DFT results

[r2SCAN] Li2BeSi (space group F-43m): ΔE_f = -0.19 eV per atom
[r2SCAN] LaNi2Ag3 (space group P6/mmm): ρ_0 × λ (∥ c) = 15.60 10⁻¹⁶ Ω m²
[r2SCAN] ordered Ga₀.₅Al₀.₅N (space group R3m), under 2 GPa: calculated direct gap E_g,dir = 3.266 eV
[HSE06] ordered Mg₀.₇₅Cd₀.₂₅O (space group P4/mmm), with the lattice vectors of Mg₃ZnO₄: calculated direct gap E_g,dir = 5.310 eV
[HSE06] YRuSi (space group P4/nmm), with the lattice vectors of YFeSi: DOS near E_F (about ±0.2 eV) = 0.465 states/eV per atom
[CHGNet 0.3.0 (machine-learned potential)] MoTaO₄ (space group P4̄2₁m) (remark: doubtful: it relaxed to a cell whose proportions differ from the given one's by over 8%; without LO-TO splitting): top zone-centre optical mode = 723 cm-1
[MACE-MPA-0 (machine-learned potential)] AgCo4Sn (space group F-43m): mean atomic volume = 13.6 Å3/atom
[r2SCAN] ordered Ga₀.₇₅Al₀.₂₅N (space group Pm): mean atomic volume = 11.1 Å3/atom